cubic ordered Ga0.75Al0.25P [P-43m, no. 215], Sn atom occupying a Ga lattice site, ordered phase of the alloy | DD-RSH-CAM (remark: this charge state isn't settled) | distance from the Sn atom to its nearest neighbour, P (charge +1) 2.48 Å | displacement of the Sn atom from the lattice site (charge +1) 0.00 Å | distance from the Sn atom to its nearest neighbour, P (charge 0) 2.48 Å | displacement of the Sn atom from the lattice site (charge 0) 0.03 Å